Compound, Space group, Case, Functional, Result
Al₅N₂PAs₂, R3m, -, PET-MAD-S 1.6 (machine-learned potential), volume 16.9 Å³/atom
InNbH₅, Imma, -, vdW-DF-cx, density of states within about 0.4 eV of the Fermi level 0.326 states/eV per atom
HfMoS₂Te₂, P6̄m2, -, rev-vdW-DF2, lattice constant a 3.522 Å; lattice constant c 13.02 Å; density 7.051 g/cm³; mean distance to the nearest neighbour 2.648 Å
carbon diselenide (CSe₂), Pa3̄, pressure: 3 GPa, HSE06, calculated band gap 2.64 eV